crystal  space group  system  functional  remark  result
HF-mediated Si–N bond breaking with H$_3$O⁺ participation in the Si(NHSiH$_3$)(NH$_2$)$_2$-NHSiH$_3$ cluster model of SiN_x in aqueous media  -  associative reaction path, 1 M etchant as a preformed complex, 3 added explicit waters  B3LYP-D4/C-PCM  this method missed its lab check; probably overstates the barrier, as another protonated group would leave first; ωB97M-V's Si-N barriers are far below those from measured etch rates  free energy rise between the two structures that determine the ωB97M-V barrier (25 °C) 62.4 kJ mol⁻¹
otherwise H-covered Si(110)  -  band of the scissor of SiH2 bonded to Cl and Si (one mode per cell) at the reacting site before the step SiH2Cl* → SiH* + HCl(g) (at two bonded surface atoms (Si-SiH2Cl and Si-H)), 1.3 nm² cell  r2SCAN+rVV10  -  harmonic frequency 926 cm⁻¹; harmonic vibrational frequency upon H-to-D isotopic substitution 670 cm⁻¹
wurtzite-type AlN with zinc substituted on 16.7% and zirconium on 16.7% of the cation sites  -  (0001) thin film under +1% biaxial strain, one quasirandom Al$_{32}$Zn$_8$Zr$_8$N$_{48}$ supercell  r2SCAN+rVV10  -  average effective coordination number of Al 3.9; mean bond length around Al 1.907 Å; average effective coordination number of Zn 3.9; mean bond length around Zn 2.047 Å; average effective coordination number of Zr 4.0; mean bond length around Zr 2.072 Å
AlI$_3$* dissociation to AlI$_2$* + I* at the (110) surface of molybdenum  -  -  rev-vdW-DF2  this method missed its lab check; the barrier may be too low, as DFT didn't follow the whole path; it probably has a faster way to split; no saddle, as the path falls straight to the products; a reactant or product has no intact minimum  E$_{max}$ of the proposed path vs. gas-phase reactant -4.33 eV
reaction Al(N(CH3)2)2(iPr-amd)* → Al(N(CH3)2)2* + iPr-amd* on Al/Co-terminated CoAl(110)  -  iPr-amd: N,N'-diisopropylacetamidinate  optB88-vdW//rev-vdW-DF2  this method puts whole depositions too far uphill  reaction energy E$_{rxn}$, non-interacting separate adsorbates -0.33 eV
4H-silicon carbide  -  sulfur-for-carbon substitution, C(h) site, total magnetization 0 μ_B (q = +2) and 1 μ_B (q = +1)  HSE  such energies were too low in their lab check  E$_{abs}$ for electron photoemission to the conduction band from q = +1 (vertical) 1.17 eV; vertical luminescence energy for valence-band hole capture, initial defect charge +1 1.97 eV
interstitial oxygen in amorphous indium zinc oxide (In:Zn = 1:1)  -  at a site where it rests at charge 0 as a peroxide ion, with O bonded to Zn at 2.04 Å, In at 2.21 Å, Zn at 2.27 Å, and O bonded to Zn at 2.07 Å, In at 2.17 Å, Zn at 2.28 Å  r²SCAN  a learned potential made the glass; not checked against measurements, and a related check on crystals missed; the RPA puts such levels lower in energy; one site in one model; in a larger cell the conduction band may take its electrons  (0/2-) charge transition level below the CBM 0.36 eV
[Ga(C$_6$H$_5$O$_7$)(H$_2$O)$_3$] = [Ga(C$_6$H$_5$O$_7$)(OH)(H$_2$O)$_2$]⁻ + H⁺ in aqueous solution  -  ligand, in any protonation state: citrate  r2SCAN-D4/SMD//B3LYP-D4 with 12 explicit outer waters  the same calculation in ωB97M-V/SMD missed its lab check; the method's mean absolute error on like measurements is 2.6 log units  ionisation constant pKa at 25 °C 1.8
a 5-atom Cu cluster on monolayer WS2  -  unreacted with the surface  r2SCAN+rVV10  this method missed its lab check; the flat form isn't level  energy of the heaped or upright form less the flat-lying form -0.08 eV
surface reaction Al(N(CH$_3$)$_2$)F$_2$(ads) → Al(N(CH$_3$)$_2$)F(ads) + F(ads) on IrAl(110) with Al/Ir termination  -  -  harmonic transition-state theory on RPBE//rev-vdW-DF2  -  200 °C forward rate constant, log10(k/s⁻¹) 4.6; 300 °C forward rate constant, log10(k/s⁻¹) 6.1; 400 °C forward rate constant, log10(k/s⁻¹) 7.1; 300 °C reverse rate constant per site at unit coverages, log10(k/s⁻¹) 10.2; log10 of the reactive uptake coefficient per gas-surface collision at T = 300 °C -0.4
single gas-phase pair of neutral Sc and Os atoms  -  lowest electronic state found, head-on collision, vs. center-of-mass energy  scalar-relativistic MP2  not checked against measurements  turning-point distance for a collision energy of 300 eV 0.840 Å; turning-point distance for a collision energy of 1000 eV 0.623 Å
an O vacancy in amorphous InGaZnO4 (cooled at 270 K/ps)  -  -  HSE  a learned potential made the glass; not checked against measurements  sample-to-sample standard deviation of the long-range migration barrier out of the deepest site, charge state +2 0.29 eV
gas-phase dissociation AlCl(NEtMe)⁺ (rearranged) → AlCl⁺ + NEtMe  -  -  ωB97M-V//ωB97X-D3(BJ)  not checked against measurements  reaction energy for dissociation at 0 K 4.49 eV
pseudomorphic Os film on Pt(100)  -  -  r2SCAN+rVV10  this method missed its lab check on wetting; the program warned about an electronic state  energy cost per atom of growing monolayer 2 from strain-free bulk metal -0.25 eV; energy cost per atom of growing monolayer 3 from strain-free bulk metal 0.47 eV
amorphous Al2O3 with 7.2 OH per nm²  -  reaction O-H* + Mo(MeCp)(CO)2(NO) → O-Mo(CO)2(NO)* + MeCpH (Mo(MeCp)(CO)2(NO) = dicarbonyl(methylcyclopentadienyl)(nitrosyl)molybdenum) at a full inhibitor layer of (dimethylamino)trimethylsilane (bound by SiMe3(NMe2) + H* → SiC3H9* + C2H7N; 2.7 per nm²), less one molecule per cell,, 1.11 nm² cell  r2SCAN+rVV10  an unconfirmed saddle; one patch of a glass that a learned potential made; the slab has a lower form  reacting H-C distance at the transition state 1.25 Å; reacting Mo-O distance at the transition state 2.04 Å; reacting O-H distance at the transition state 1.43 Å; transition-state Mo···C separation, minimum of 5 reacting pairs 2.61 Å; TS Mo–C distance (reacting, longest of 5) 3.30 Å
elementary step Ti(CH$_3$CH(CH$_2$)CH$_3$)Br$_3$* → Ti(CH$_3$C(CH$_2$)CH$_3$)Br$_3$* + H* over Al$_3$Ti(110) with Al termination  -  -  harmonic transition-state theory on r2SCAN+rVV10//rev-vdW-DF2  the same calculation in rev-vdW-DF2 missed its lab check on barriers; may include the slab's own magnetism; further bonds break past the saddle  200 °C forward rate constant, log10(k/s⁻¹) 7.1; 300 °C forward rate constant, log10(k/s⁻¹) 8.2; 400 °C forward rate constant, log10(k/s⁻¹) 8.9; 300 °C reverse rate constant per site at unit coverages, log10(k/s⁻¹) 11.3
initially bare W(110), after adsorbing 14.2 O per nm²  -  0.85 nm² cell  r2SCAN+rVV10  this method missed its lab check on level shifts  work function 6.47 eV; work function shift with respect to the unmodified surface 1.53 eV
the gas-phase dissociative electron attachment e⁻ + WF3(NH2) → WF2(NH2) + F⁻  -  -  ωB97M-V//ωB97X-D3(BJ)  not checked against measurements; a ground state's spin is unsure  thermochemical threshold E$_{th}$(0 K) 1.85 eV
Mo_3 on the α-cristobalite SiO$_2$(101) surface, surface F concentration 4.9 nm⁻²  -  lowest-energy flat-lying configuration  r2SCAN+rVV10  the flat form isn't level  smallest Mo-Mo separation within the cluster 2.09 Å; shortest bond length to surface F 2.22 Å; net Bader charge of the cluster 0.87 e; sum of the Hirshfeld spin moments of the cluster atoms 1.9 Bohr magnetons; cluster adhesion energy referenced to the unrelaxed gas-phase cluster in its supported shape (positive means bound) 1.58 eV
defect-pyrochlore polymorph of RbTaO$_3$  -  fully optimized at 0 GPa  HSE06 on r2SCAN+rVV10 geometries  not checked against measurements; the defect-pyrochlore cell's phonons weren't tested  E$_{rel}$ (perovskite reference) -211.8 meV per formula unit
gas-phase reaction Ir(MeCp)(chd) → IrH(chd) + cyclo[C(CH2)CHCHCHCH]  -  chd: 1,3-cyclohexadiene  rev-vdW-DF2//PBE0-D3(BJ)  the same calculation in ωB97M-V missed its lab check on main-group barriers; the saddle lies below the separated products; a bond opens before this saddle, over an unknown barrier  single-step activation enthalpy at 298 K 169.4 kJ mol⁻¹
first intermediate in the aqueous cleavage of the Si-N bond of Si(OH)3-NH2 (a cluster model of silicon nitride) by water  -  6 further explicit waters, in pure water, associative path; at this point: adduct  B3LYP-D4/C-PCM  -  Si-N bond distance (bond to the leaving group) 1.950 Å
O$_3$ on Rh(111) with 6.0 preadsorbed Cl atoms per nm²  -  lateral cell area: 1.01 nm²  rev-vdW-DF2  this method missed its lab check on clean surfaces; an adsorbed state may be short-lived; it may split as it lands  adsorbate binding energy (negative = attractive) -2.18 eV
Ni single atom on defective free-standing 1H-MoS$_2$ monolayer with one missing Mo atom  -  -  rev-vdW-DF2 on r2SCAN+rVV10 geometries  the same calculation in r2SCAN+rVV10 missed its lab check  E$_b$ at the lowest-energy site, relative to the free atom (positive = bound) 7.44 eV; saddle-point energy for passing through, measured from the free-atom limit -7.31 eV; energy relative to an adatom on the pristine sheet at its deepest site -4.01 eV; transition-state energy for passing through the sheet, relative to an adatom on the pristine sheet -3.89 eV
nitrogen vacancy near the Si$_4$O$_5$N$_2$/Si(001) interface  -  2.1 Å into a-Si$_4$O$_5$N$_2$ from interface 1, 3 Si neighbors (E$_F$ = E$_{VBM}$ of Si, μ set by N$_2$ molecules)  r²SCAN  one site in one model; the defect moves or rebonds away from this site; not checked against measurements  ΔE$_f$, charge state +1 3.48 eV
β-silicon nitride  P6$_3$/m, No. 176  antisite nitrogen on the silicon sublattice, charge 0, spin 1/2, about C1 symmetry, nucleus: Si with 4 N at 1.71 to 1.79 Å, 2.8 Å from the atom with the most spin  HSE  -  atomic spin population (Voronoi partitioning) 0.007 electrons; spin-up minus spin-down s occupation in the atom's PAW sphere 0.002 electrons; p contribution to the site's PAW-sphere spin magnetisation 0.004 electrons; d contribution to the site's PAW-sphere spin magnetisation 0.002 electrons
H at the coincidence heterointerface formed by Ta-terminated trigonal Ta$_2$N(0001) and Cu(111)  -  interfacial solute density of one atom per 0.72 nm², 13:9 surface cells in coincidence at 13.9°, Ta$_2$N side strained by -1.2% and -1.2%  GGA-PBEsol  the same calculation in r2SCAN missed its lab check; an idealized interface, with no sites tried inside the Ta2N; the conductor would break within itself first  effect of solute on work of separation, per solute atom, Rice-Wang (positive = cohesion-enhancing, negative = embrittling), Ta$_2$N-side fracture surface carrying the solute -1.09 eV
Sn_In with added H near the a-Al$_2$O$_3$/a-In$_3$GaZn$_2$O$_8$ interface  -  6.6 Å into the a-In$_3$GaZn$_2$O$_8$ from interface 1  HISS  one site in one model; shallow levels aren't counted  stable charge state q for any E$_F$ in the a-In$_3$GaZn$_2$O$_8$ gap 2 e
the gas-phase reaction HfBr4 + H2S → HfBr3(SH) + HBr  -  -  ωB97M-V//PBE0-D3(BJ)  not checked against measurements  enthalpy of reaction at 298 K 64.0 kJ mol⁻¹; ΔG$_r$ at 298 K and 1 bar 57 kJ mol⁻¹; ΔG$_r$ at 500 K and 1 bar 52 kJ mol⁻¹; ΔG$_r$ at 700 K and 1 bar 47 kJ mol⁻¹
polar orthorhombic (Pca21) Hf0.5Zr0.5O2 with In on 12.5% of the cation sites and Ta on 12.5% of the cation sites  -  stress-free, one quasi-random Hf12Zr12In4Ta4O64 cell  DFT-LDA  not checked against measurements  computed E$_g$ (counting any defect levels) 3.58 eV
entrance-channel complex of the gas-phase AlCl3 + H → AlCl2 + HCl abstraction  -  multiplicity = 2  ωB97M-V//ωB97X-D3(BJ)  not checked against measurements  enthalpy relative to the separated reactants at 298 K -4.1 kJ mol⁻¹
single gas-phase pair of neutral Be and Tc atoms  -  zero of energy at infinitely separated atoms, lowest electronic state obtained  scalar-relativistic MP2  not checked against measurements  interaction energy at a separation of 0.8 Å 80.97 eV; interaction energy at a separation of 0.9 Å 49.09 eV; interaction energy at a separation of 1 Å 30.06 eV; interaction energy at a separation of 1.1 Å 18.84 eV; interaction energy at a separation of 1.2 Å 11.54 eV; interaction energy at a separation of 1.3 Å 7.022 eV